slab model of the orthorhombic Pca21 Hf0.5Zr0.5O2 (111) surface (free-standing, 5 cation layers), polar c axis, layer-by-layer Hf/Zr ordering, OH⁻ and H⁺ adsorbed on the positive and negative faces respectively, each at 1 per 45 Å² by r²SCAN+rVV10 (remark: not checked against measurements) → (d_1,2 − d_bulk)/d_bulk for cation planes numbered from the +P face 0.4 %, (d_2,3 − d_bulk)/d_bulk for cation planes numbered from the +P face -0.3 %, (d_3,4 − d_bulk)/d_bulk for cation planes numbered from the +P face 0.0 %, (d_4,5 − d_bulk)/d_bulk for cation planes numbered from the +P face -0.4 %
free-standing cubic (P-43m) ZrO2(111) slab with 5 cation layers, 4 H2O(ads) per side per cell, cell area 45 Å² by r²SCAN+rVV10 (remark: not checked against measurements; the film left that phase as it relaxed, and what it became depends on the search; some molecules are loosely bound and turn easily; sensitive to the arrangement of H) → (d_1,2 − d_bulk)/d_bulk for cation planes numbered from the face with higher E_vac 2.6 %, (d_2,3 − d_bulk)/d_bulk for cation planes numbered from the face with higher E_vac 1.7 %, (d_3,4 − d_bulk)/d_bulk for cation planes numbered from the face with higher E_vac 1.6 %, (d_4,5 − d_bulk)/d_bulk for cation planes numbered from the face with higher E_vac 2.4 %
free-standing cubic (P-43m) HfO2(111) slab with 5 cation layers, at -4.5% biaxial strain, bare, held to its symmetry by r²SCAN+rVV10 (remark: this method missed its lab check; keeps its phase only while its symmetry is held) → (d_1,2 − d_bulk)/d_bulk for cation planes numbered from the +P face -2.9 %, (d_2,3 − d_bulk)/d_bulk for cation planes numbered from the +P face -0.7 %, (d_3,4 − d_bulk)/d_bulk for cation planes numbered from the +P face -0.6 %, (d_4,5 − d_bulk)/d_bulk for cation planes numbered from the +P face -0.9 %